Simulation summary

DFT (r2SCAN) predicts that La5Zn4Ge (space group P4/mmm) has a mean atoms-in-molecules (AIM) charge on La of 1.17 e, a mean atoms-in-molecules (AIM) charge on Zn of -1.07 e and a mean atoms-in-molecules (AIM) charge on Ge of -1.55 e.
r²SCAN+U predicts that K2InNpBr6 (space group P21/c) has a mean atoms-in-molecules (AIM) charge on K of 0.87 e, a mean atoms-in-molecules (AIM) charge on In of 0.75 e, a mean atoms-in-molecules (AIM) charge on Np of 1.99 e and a mean atoms-in-molecules (AIM) charge on Br of -0.75 e.
DFT (r2SCAN) gives SrP6N12H4 (space group Fmm2) a mean atoms-in-molecules (AIM) charge on Sr of 1.66 e, a mean atoms-in-molecules (AIM) charge on P of 3.67 e, a mean atoms-in-molecules (AIM) charge on N of -2.12 e and a mean atoms-in-molecules (AIM) charge on H of 0.45 e.
DFT (r2SCAN) predicts that Li4AlTcO6 (space group C2) has a mean atoms-in-molecules (AIM) charge on Li of 0.90 e, a mean atoms-in-molecules (AIM) charge on Al of 2.58 e, a mean atoms-in-molecules (AIM) charge on Tc of 2.29 e and a mean atoms-in-molecules (AIM) charge on O of -1.41 e.
DFT (r2SCAN) gives GaCr2Ti2S8 (space group Imm2) a mean atoms-in-molecules (AIM) charge on Ga of 1.34 e, a mean atoms-in-molecules (AIM) charge on Cr of 1.41 e, a mean atoms-in-molecules (AIM) charge on Ti of 1.77 e and a mean atoms-in-molecules (AIM) charge on S of -0.96 e.
DFT (r2SCAN) predicts that Hf6ZnC4 (space group Cmcm) has a mean atoms-in-molecules (AIM) charge on Hf of 1.73 e, a mean atoms-in-molecules (AIM) charge on Zn of -1.69 e and a mean atoms-in-molecules (AIM) charge on C of -2.18 e.
DFT (r2SCAN) gives MoPd2Au (space group P4/mmm) a mean atoms-in-molecules (AIM) charge on Mo of 0.76 e, a mean atoms-in-molecules (AIM) charge on Pd of -0.30 e and a mean atoms-in-molecules (AIM) charge on Au of -0.16 e.
DFT (r2SCAN) predicts that Ca2MgPd3Al4 (space group P-4m2) has a mean atoms-in-molecules (AIM) charge on Ca of 1.39 e, a mean atoms-in-molecules (AIM) charge on Mg of 1.46 e, a mean atoms-in-molecules (AIM) charge on Pd of -2.53 e and a mean atoms-in-molecules (AIM) charge on Al of 0.84 e.
DFT (r2SCAN) predicts that CsCa(CO3)F (space group P-62m) has a mean atoms-in-molecules (AIM) charge on Cs of 0.89 e, a mean atoms-in-molecules (AIM) charge on Ca of 1.66 e, a mean atoms-in-molecules (AIM) charge on C of 2.34 e, a mean atoms-in-molecules (AIM) charge on O of -1.35 e and a mean atoms-in-molecules (AIM) charge on F of -0.86 e.
DFT (r2SCAN) predicts that Ag5BiSe4 (space group C2/m) has a mean atoms-in-molecules (AIM) charge on Ag of 0.31 e, a mean atoms-in-molecules (AIM) charge on Bi of 1.14 e and a mean atoms-in-molecules (AIM) charge on Se of -0.67 e.
DFT (r2SCAN) predicts that La2RhPt3Sn4 (space group P-4m2) has a mean atoms-in-molecules (AIM) charge on La of 1.65 e, a mean atoms-in-molecules (AIM) charge on Rh of -0.79 e, a mean atoms-in-molecules (AIM) charge on Pt of -1.42 e and a mean atoms-in-molecules (AIM) charge on Sn of 0.44 e.
DFT (r2SCAN) gives Y6GaP2S3 (space group C2/m) a mean atoms-in-molecules (AIM) charge on Y of 1.78 e, a mean atoms-in-molecules (AIM) charge on Ga of -1.96 e, a mean atoms-in-molecules (AIM) charge on P of -1.99 e and a mean atoms-in-molecules (AIM) charge on S of -1.57 e.
r²SCAN+U gives Na2CaCoF6 (space group P21/c) a mean atoms-in-molecules (AIM) charge on Na of 0.91 e, a mean atoms-in-molecules (AIM) charge on Ca of 1.66 e, a mean atoms-in-molecules (AIM) charge on Co of 1.54 e and a mean atoms-in-molecules (AIM) charge on F of -0.84 e.
r²SCAN+rVV10 predicts that LiInI4 (space group P21/c) has a mean atoms-in-molecules (AIM) charge on Li of 0.91 e, a mean atoms-in-molecules (AIM) charge on In of 1.15 e and a mean atoms-in-molecules (AIM) charge on I of -0.51 e.
r²SCAN+rVV10 predicts that C5H6O3 (space group P21/c) has a mean atoms-in-molecules (AIM) charge on C of 0.53 e, a mean atoms-in-molecules (AIM) charge on H of 0.18 e and a mean atoms-in-molecules (AIM) charge on O of -1.24 e.
DFT (r2SCAN) gives Ca2Pd3CuGe4 (space group P-4m2) a mean atoms-in-molecules (AIM) charge on Ca of 1.44 e, a mean atoms-in-molecules (AIM) charge on Pd of -0.81 e, a mean atoms-in-molecules (AIM) charge on Cu of -0.13 e and a mean atoms-in-molecules (AIM) charge on Ge of -0.08 e.
r²SCAN+rVV10 gives La2AuAlTe5 (space group Cmc21) a mean atoms-in-molecules (AIM) charge on La of 1.73 e, a mean atoms-in-molecules (AIM) charge on Au of -0.47 e, a mean atoms-in-molecules (AIM) charge on Al of 1.94 e and a mean atoms-in-molecules (AIM) charge on Te of -0.99 e.
DFT (r2SCAN) predicts that KTb2CuS4 (space group Cmcm) has a mean atoms-in-molecules (AIM) charge on K of 0.83 e, a mean atoms-in-molecules (AIM) charge on Tb of 1.94 e, a mean atoms-in-molecules (AIM) charge on Cu of 0.44 e and a mean atoms-in-molecules (AIM) charge on S of -1.29 e.
DFT (r2SCAN) predicts that Ni6PtSb (space group Fm-3m) has a mean atoms-in-molecules (AIM) charge on Ni of 0.06 e, a mean atoms-in-molecules (AIM) charge on Pt of -0.68 e and a mean atoms-in-molecules (AIM) charge on Sb of 0.30 e.
DFT (r2SCAN) gives ErCuW2O8 (space group P-1) a mean atoms-in-molecules (AIM) charge on Er of 2.32 e, a mean atoms-in-molecules (AIM) charge on Cu of 0.83 e, a mean atoms-in-molecules (AIM) charge on W of 3.08 e and a mean atoms-in-molecules (AIM) charge on O of -1.16 e.
DFT (r2SCAN) gives CeFe3B2 (space group Cmmm) a mean atoms-in-molecules (AIM) charge on Ce of 1.20 e, a mean atoms-in-molecules (AIM) charge on Fe of 0.11 e and a mean atoms-in-molecules (AIM) charge on B of -0.76 e.
r²SCAN+rVV10 predicts that BaLa3Se4 (space group P63/mmc) has a mean atoms-in-molecules (AIM) charge on Ba of 1.29 e, a mean atoms-in-molecules (AIM) charge on La of 1.57 e and a mean atoms-in-molecules (AIM) charge on Se of -1.50 e.
DFT (r2SCAN) predicts that Ag4Zn8In (space group Pmm2) has a mean atoms-in-molecules (AIM) charge on Ag of -0.31 e, a mean atoms-in-molecules (AIM) charge on Zn of 0.13 e and a mean atoms-in-molecules (AIM) charge on In of 0.18 e.
DFT (r2SCAN) predicts that SnRuSe (space group P21/c) has a mean atoms-in-molecules (AIM) charge on Sn of 0.59 e, a mean atoms-in-molecules (AIM) charge on Ru of -0.17 e and a mean atoms-in-molecules (AIM) charge on Se of -0.42 e.
DFT (r2SCAN) predicts that FeCu6Zn3 (space group P21/m) has a mean atoms-in-molecules (AIM) charge on Fe of 0.26 e, a mean atoms-in-molecules (AIM) charge on Cu of -0.13 e and a mean atoms-in-molecules (AIM) charge on Zn of 0.17 e.
DFT (r2SCAN) gives LaZnBiO (space group P4/nmm) a mean atoms-in-molecules (AIM) charge on La of 1.98 e, a mean atoms-in-molecules (AIM) charge on Zn of 0.31 e, a mean atoms-in-molecules (AIM) charge on Bi of -0.93 e and a mean atoms-in-molecules (AIM) charge on O of -1.37 e.
DFT (r2SCAN) gives SrCa2LaAu4 (space group R-3m) a mean atoms-in-molecules (AIM) charge on Sr of 1.35 e, a mean atoms-in-molecules (AIM) charge on Ca of 1.39 e, a mean atoms-in-molecules (AIM) charge on La of 1.51 e and a mean atoms-in-molecules (AIM) charge on Au of -1.41 e.
DFT (r2SCAN) predicts that Au5Ga4 (space group I4/m) has a mean atoms-in-molecules (AIM) charge on Au of -0.57 e and a mean atoms-in-molecules (AIM) charge on Ga of 0.71 e.
DFT (r2SCAN) gives MoCo2Ru (space group P4/mmm) a mean atoms-in-molecules (AIM) charge on Mo of 0.72 e, a mean atoms-in-molecules (AIM) charge on Co of -0.12 e and a mean atoms-in-molecules (AIM) charge on Ru of -0.48 e.
r²SCAN+rVV10 gives KPaPuS4 (space group Imma) a mean atoms-in-molecules (AIM) charge on K of 0.83 e, a mean atoms-in-molecules (AIM) charge on Pa of 2.25 e, a mean atoms-in-molecules (AIM) charge on Pu of 1.84 e and a mean atoms-in-molecules (AIM) charge on S of -1.23 e.
DFT (r2SCAN) predicts that VRu3 (space group Pmm2) has a mean atoms-in-molecules (AIM) charge on V of 1.08 e and a mean atoms-in-molecules (AIM) charge on Ru of -0.36 e.
DFT (r2SCAN) predicts that Hf6GeBi2 (space group P-62m) has a mean atoms-in-molecules (AIM) charge on Hf of 0.91 e, a mean atoms-in-molecules (AIM) charge on Ge of -2.05 e and a mean atoms-in-molecules (AIM) charge on Bi of -1.70 e.